First-principles data

| crystal | case | theory | remark | Ge-H Wiberg bond order (bond to the leaving group) | q_IAO(central Ge) [e] | leaving H atom charge (IAO) [e] | WBI of the forming Ge–O bond |
|---|---|---|---|---|---|---|---|
| transition state in the aqueous oxidation of the Ge-H bond of Ge(GeH3)(SiH3)2-H (a cluster model of SiGe) by H2O2 | 3 further explicit waters, etchant at 1 mol/L, one-step oxidation; at this point: Ge-O forms, H-O forms, Ge-H breaks, O-O breaks and H transfer | ωB97M-V/SMD//B3LYP-D4 | probably too high, as this functional overestimates saddles with a long O-O bond | 0.61 | -0.04 | 0.06 | 0.13 |